{"compound": "YHF", "space_group": "F4̄3m, no. 216", "system": "pressurized to 4 GPa", "method": "r²SCAN", "lowest optical phonon at the zone centre (negative if imaginary) [cm⁻¹]": 324.5}
{"compound": "CuPt-ordered In₀.₅Ga₀.₅As", "system": "ε_biax = +1% in the (0001) plane", "method": "PBEsol", "lowest optical phonon at the zone centre (negative if imaginary) [cm⁻¹]": 47.10}
{"compound": "RbZn₂BO₃Cl₂", "space_group": "R32, no. 155", "method": "SevenNet-0 (machine-learned potential)", "lowest optical phonon at the zone centre (negative if imaginary) [cm⁻¹]": 24.18}
{"compound": "Pb₂AlTaO₆", "space_group": "Fm3̄m, no. 225", "method": "MACE-MPA-0 (machine-learned potential)", "lowest optical phonon at the zone centre (negative if imaginary) [cm⁻¹]": 20.44}
{"compound": "AuCu₃Ge₄", "space_group": "P2/m, no. 10", "method": "PET-OMAD-S (machine-learned potential)", "lowest optical phonon at the zone centre (negative if imaginary) [cm⁻¹]": 30.69}
{"compound": "ordered Sn₁.₅Ge₁.₅N₄", "space_group": "Pm, no. 6", "method": "PET-OMat-S (machine-learned potential)", "remark": "doubtful: the cell isn't fully relaxed", "lowest optical phonon at the zone centre (negative if imaginary) [cm⁻¹]": 18.11}
{"compound": "gray tin (elemental tin)", "system": "uniaxial strain ε = -0.8% along [001]", "method": "PET-OMAD-S (machine-learned potential)", "lowest optical phonon at the zone centre (negative if imaginary) [cm⁻¹]": 183.2}
{"compound": "HfMoN₂", "space_group": "P6̄m2, no. 187", "system": "pressurized to 9 GPa", "method": "PBEsol", "lowest optical phonon at the zone centre (negative if imaginary) [cm⁻¹]": 164.7}
{"compound": "CdMn₄P₄S", "space_group": "I4/mmm, no. 139", "method": "MACE-MPA-0 (machine-learned potential)", "lowest optical phonon at the zone centre (negative if imaginary) [cm⁻¹]": -99.56}
{"compound": "ordered YAl₀.₅Ga₀.₅O₃", "space_group": "R3, no. 146", "method": "MACE-MPA-0 (machine-learned potential)", "lowest optical phonon at the zone centre (negative if imaginary) [cm⁻¹]": 124.8}
{"compound": "dirubidium tungstate", "space_group": "Fd3̄m, no. 227", "method": "PET-OMat-S (machine-learned potential)", "lowest optical phonon at the zone centre (negative if imaginary) [cm⁻¹]": 38.86}
{"compound": "rutile SnO2", "space_group": "P42/mnm", "system": "+1.2% shear strain between [001] and [100]", "method": "MACE-MPA-0 (machine-learned potential)", "lowest optical phonon at the zone centre (negative if imaginary) [cm⁻¹]": 112.3}
{"compound": "NbVZn6", "space_group": "P4/mmm", "method": "SevenNet-0 (machine-learned potential)", "lowest optical phonon at the zone centre (negative if imaginary) [cm⁻¹]": 93.19}
{"compound": "Al₃P₂As", "space_group": "Imm2, no. 44", "method": "PBE", "lowest optical phonon at the zone centre (negative if imaginary) [cm⁻¹]": 111.0}
{"compound": "In2AlAs3", "space_group": "P-3m1", "method": "PBEsol", "lowest optical phonon at the zone centre (negative if imaginary) [cm⁻¹]": 52.80}
{"compound": "PbHfNSb", "space_group": "P3m1", "method": "PET-OMat-S (machine-learned potential)", "lowest optical phonon at the zone centre (negative if imaginary) [cm⁻¹]": 17.67}
{"compound": "NiAs-type RhBi", "space_group": "P6₃/mmc, no. 194", "method": "AM05", "remark": "doubtful: differences from other cells or methods may come from unequal k-meshes, smearings or other settings", "lowest optical phonon at the zone centre (negative if imaginary) [cm⁻¹]": 100.9}
{"compound": "RuIr", "space_group": "P-6m2", "system": "-1.2% biaxial strain in the (0001) plane", "method": "CHGNet 0.3.0 (machine-learned potential)", "lowest optical phonon at the zone centre (negative if imaginary) [cm⁻¹]": 99.21}
{"compound": "YInP₂", "space_group": "P4/mmm, no. 123", "method": "PBEsol", "lowest optical phonon at the zone centre (negative if imaginary) [cm⁻¹]": 31.30}
{"compound": "La₂MnSnO₆", "space_group": "C2/m, no. 12", "method": "PET-OMat-S (machine-learned potential)", "lowest optical phonon at the zone centre (negative if imaginary) [cm⁻¹]": 38.27}
{"compound": "ordered Mg₂Sn₀.₅Si₀.₅O₄", "space_group": "P3m1, no. 156", "system": "uniaxial strain ε = +1% along [0001]", "method": "PBEsol", "lowest optical phonon at the zone centre (negative if imaginary) [cm⁻¹]": 93.62, "mean electronic relative permittivity": 3.254, "long-wavelength refractive index (mean over directions)": 1.804, "birefringence (extraordinary less ordinary index)": 0.069}
{"compound": "InSbPAs", "space_group": "Pmm2, no. 25", "system": "cell parameters taken from InGaPAs", "method": "PET-OMAD-S (machine-learned potential)", "lowest optical phonon at the zone centre (negative if imaginary) [cm⁻¹]": -63.54}
{"compound": "HfNbCr₂Mo₄", "space_group": "P4/mmm, no. 123", "method": "PBEsol", "lowest optical phonon at the zone centre (negative if imaginary) [cm⁻¹]": 118.5}
{"compound": "Ir₂Pd", "space_group": "I4/mmm, no. 139", "system": "ε_biax = -1.6% in the (001) plane", "method": "PET-OMat-S (machine-learned potential)", "lowest optical phonon at the zone centre (negative if imaginary) [cm⁻¹]": 115.4}
{"compound": "MgAl₂ZrO₆", "space_group": "Imm2, no. 44", "method": "SevenNet-0 (machine-learned potential)", "lowest optical phonon at the zone centre (negative if imaginary) [cm⁻¹]": -93.47}
{"compound": "IrNiSi₄", "space_group": "P4/mmm, no. 123", "method": "r²SCAN", "lowest optical phonon at the zone centre (negative if imaginary) [cm⁻¹]": 133.1}
{"compound": "B2 NiGa", "space_group": "Pm3̄m, no. 221", "system": "ε_biax = -3% in the (110) plane", "method": "PBEsol", "lowest optical phonon at the zone centre (negative if imaginary) [cm⁻¹]": 193.1}
{"compound": "Ca₂AgPb", "space_group": "Amm2, no. 38", "method": "PET-MAD-S 1.6 (machine-learned potential)", "lowest optical phonon at the zone centre (negative if imaginary) [cm⁻¹]": 66.58}
{"compound": "B2NP", "space_group": "R3m", "system": "-2% biaxial strain in the (0001) plane", "method": "PBE", "lowest optical phonon at the zone centre (negative if imaginary) [cm⁻¹]": 297.4}
{"compound": "Rb2Se", "space_group": "Fm-3m", "system": "on the lattice of Rb2S", "method": "PBE", "lowest optical phonon at the zone centre (negative if imaginary) [cm⁻¹]": 87.08}
{"compound": "CdZnO2", "space_group": "R3m", "method": "PBE", "lowest optical phonon at the zone centre (negative if imaginary) [cm⁻¹]": 62.82}
{"compound": "ordered Ge₀.₁₂₅Si₀.₈₇₅", "space_group": "Pmm2, no. 25", "system": "pressurized to 3 GPa", "method": "LDA", "lowest optical phonon at the zone centre (negative if imaginary) [cm⁻¹]": 104.0}